First-principles data

Formula & Space group & System & Method & Remark & Result \\
\hline
AgCu9 & Pmmm & (110) surface, 4.2 Å film & WC & doubtful: it includes the strain energy of another functional's geometry & specific surface energy 1.85 J/m^2 \\
tetragonal Al2 Ru1 & I4/mmm & point defect Pb_Ru, 1 in 16 & r²SCAN & - & ΔE_sub 5.93 eV \\
tetragonal H1 N1 Sr1 & I4mm & - & r2SCAN+SOC & - & V/N 14.3 Å³ per atom \\
MoPtNi2 & I4/mmm & neutral Ni vacancy, 32-atom cell, from the pure elements & HSE06 & doubtful: it includes the strain energy of another functional's geometry & defect formation energy 1.70 eV \\
hexagonal Co2 Ga1 Hf1 & P63/mmc & point defect V_Ga^×, 32-atom cell & r²SCAN & - & spin polarization ratio near the Fermi energy -33.80 %; maximum atom-resolved spin moment 1.367 μ_B \\
VW4Si3 & I4/mcm & (101) surface, 6.4 Å film & HISS & - & vacuum work function 4.61 eV \\
tetragonal manganese(II) selenide (MnSe) & P4/nmm & point defect Bi_Mn, 1 in 16 & LDA & - & density of states within about 0.4 eV of the Fermi energy 0.135 states/eV per atom; spin polarization ratio near the Fermi energy -55.25 %; net spin magnetization integrated over the cell 4.004 μ_B; maximum atom-resolved spin moment 4.185 μ_B \\
Ag7InSn2 & C2/m & - & GGA-PBEsol & - & density of states within about 0.4 eV of the Fermi energy 0.298 states/eV per atom; highest phonon frequency at q = 0 for the cell used in the calculation 145.1 cm^-1; ΔH_mix relative to Ag7Sn3 (C2/m) and Ag7In3 (C2/m) 3.124 meV atom⁻¹ \\
YPtAg & Cmcm & (010) surface, 4.8 Å film & r²SCAN & - & nearest-neighbor distance averaged over all atoms 2.695 Å; film thickness (nucleus to nucleus) 2.984 Å; minimum interatomic distance 2.640 Å \\
tetragonal Pb2 Se1 Te1 & I41/amd & - & HSE06 & - & a-axis length 6.366 Å; unit-cell parameter c 12.67 Å; D_calc 8.032 g cm⁻³; nearest-neighbor distance averaged over all atoms 3.083 Å; minimum interatomic distance 3.049 Å \\
rhombohedral Ca3 Na1 O6 Ru1 & R-3c & point defect Ir_Ru, 1 in 4 & r²SCAN & not the ground state & a-axis length 9.222 Å; unit-cell parameter c 11.12 Å; mean dopant–neighbour distance over the 6 closest atoms 1.975 Å; change in cell volume per atom 0.143 % \\
orthorhombic Co1 Fe1 Rh4 & Pmmm & point defect V_Rh^× (next to 4 Co and 8 Rh), 48-atom cell, from the pure elements & r²SCAN & - & defect formation energy 1.70 eV \\